Calculated properties

Within rev-vdW-DF2, the band of the O-H stretch of weakly hydrogen-bonded OH bonded to Si (the higher in wavenumber of 2 such; 2 modes per cell) at the reacting site before the step O-H* + Hf(NEt2)4 → O-Hf(NEt2)3* + HNEt2 on α-cristobalite SiO2(101) with 4.9 single silanols per nm² (1.6 nm² cell) is found to have a mean bond distance of the stretching bonds of 0.976 Å.
The band of the N-C stretch of CH2 bonded to C and N (mixed with the C-C stretch of CH3 bonded to C; the lower in wavenumber of 2 such; one mode per cell) at the reacting site after the step O-H* + Hf(NEtMe)4 → O-Hf(NEtMe)3* + HNEtMe on Si(100)-(2×1), with one OH and one H on each dimer, and every OH on the same side of the row (1.2 nm² cell) was studied in rev-vdW-DF2 (remark: the product may have lower forms), where its mean bond distance of the stretching bonds equals 1.475 Å.